DFT results

compound	space group	case	method	remark	result
CdIn2O4	I41/amd	Na substituting for In, 1 in 8	r2SCAN0	doubtful	calculated largest Eg near the Fermi energy 1.754 eV
AgHg2GaS4	I-42m	Cu substitutional on Ag, on 1 of 4 sublattice sites	DFT-HSE06	-	calculated largest Eg near the Fermi energy 1.167 eV; calculated energy separation between the highest filled and lowest empty states 1.167 eV